1. CrPt3O8 in P6_3mc, no. 186: r²SCAN magnetization M 0.17 Bohr magnetons per atom